First-principles data

Calculations on tetragonal NiScC (P4_2/mmc) with r2SCAN meta-GGA yield an elastic stiffness constant C11 of 412 GPa, an elastic stiffness constant C12 of 87.9 GPa, an elastic stiffness constant C13 of 71.7 GPa, an elastic stiffness constant C33 of 228 GPa, an elastic stiffness constant C44 of 56.0 GPa and an elastic stiffness constant C66 of 45.0 GPa.

With r2SCAN meta-GGA, we obtain for tetragonal Cr2NdSi2 (I4/mmm) a Re εr at 633 nm wavelength of 16 and an imaginary part of the relative permittivity at 633 nm of 22.

Calculations on orthorhombic VTi3La2O10 (C222) with r2SCAN+U yield a density ρ of 5.53 g/cm³.

Calculations on hexagonal CrBa3S5 (P6_3/mcm) with r2SCAN meta-GGA yield an average Bader volume per Ba atom of 25.2 Å³, an average Bader volume per Cr atom of 9.9 Å³ and an average Bader volume per S atom of 27.8 Å³.

Calculations on orthorhombic NpAuBaTe3 (Cmcm) with r2SCAN+rVV10 yield a magnetic moment of 0.0 μB per atom.

Calculations on tetragonal AuAg3Sr (I4mm) with r2SCAN meta-GGA (remark: metallic, and in good metals electrons carry most of the heat) yield a B/G ratio of 4.30, a P-wave velocity VP of 3.08 km s⁻¹, a transverse acoustic velocity of 1.30 km s⁻¹, an average elastic wave velocity vm of 1.47 km s⁻¹, a T_Debye of 154 K and an amorphous limit of the lattice thermal conductivity of 0.39 W m-1 K-1.

With HSE06 hybrid DFT, we obtain for monoclinic SiTe (silicon monotelluride) (Cm) a computed energy band gap of 1.0 eV. When SiTe (amorphous) is measured, the optical gap is 1.24 eV (mobility edge to mobility edge transition, pump-probe reflectivity).

With r2SCAN meta-GGA, we obtain for hexagonal ScYGe (P-62m) a volume-normalised absorption cross-section of a small spherical particle in water over 400–700 nm of 14 μm²/μm³ and a volume-normalised absorption cross-section of a small spherical particle in water over 700–1350 nm of 4.5 μm²/μm³.

With r2SCAN meta-GGA, we obtain for LaAu7Ga5 (Imm2) a Re εr at 633 nm wavelength of -20 and an imaginary part of the relative permittivity at 633 nm of 21.

With r2SCAN shifted to the HSE06 gap with spin–orbit coupling, we obtain for trigonal SnPbRb2Sb2 (P3m1) a refractive index extrapolated to infinite wavelength of 3.53, a high-frequency relative permittivity of 12.4, an index of refraction n for 589 nm light of 3.67, a long-wavelength Δn of 0.663, a 589 nm birefringence of 1.063 and a direct absorption onset at α = 1 μm⁻¹ of 0.50 eV.

Calculations on rhombohedral BiLiNa2Br6 (R3) with r2SCAN+rVV10 yield an average Bader volume per Na atom of 9.4 Å³, an average Bader volume per Li atom of 4.0 Å³, an average Bader volume per Bi atom of 21.9 Å³ and an average Bader volume per Br atom of 41.4 Å³.

With r2SCAN meta-GGA, we obtain for cubic Zn11Fe2 (I-43m) a Fe–Zn nearest-neighbor distance of 2.53 Å and a nearest-neighbour spacing d(Zn–Zn) of 2.57 Å.

Calculations on tetragonal Ag4ZrSc (P4/mmm) with r2SCAN meta-GGA yield a Sc 3d PDOS at EF (states/eV/Sc atom) of 0.45, a Zr 4d PDOS at EF (states/eV/Zr atom) of 0.69 and an Ag 4d PDOS at EF (states/eV/Ag atom) of 0.025.

With r2SCAN meta-GGA, we obtain for orthorhombic ScSrF5 (Immm) a modulus of elasticity in shear of 26.2 GPa, an E of 69.6 GPa, a Poisson's ratio of 0.33, a density ρ of 3.09 g/cm³, a modulus of hydrostatic compression of 64.9 GPa and a universal anisotropy of 8.3.

With r2SCAN meta-GGA, we obtain for tetragonal CuPt2B2 (I4/mmm) an average interband ε₂ between 800 and 2500 nm of 11.

Calculations on Co2Pt (Cm) with r2SCAN meta-GGA yield a magnetic moment of 1.4 μB per atom.